Calculated properties

clean (110)-oriented RuAl surface, surface Ru atom (bonded to 6 Al and 4 Ru, and to I of the adsorbate; level with the adsorbate-free surface's top heavy atom; one of 4 alike) beside intact adsorbed TiI4, at a coverage of 1.00/nm² by PBEsol ΔSCF on r²SCAN+rVV10 geometries (remark: its lab check passed, but had no case like this; partly dissociated, with a bond stretched by over 18%; at best metastable, as a reacted form is lower) => Ru 3d5/2 binding energy shift relative to the substrate peak 0.03 eV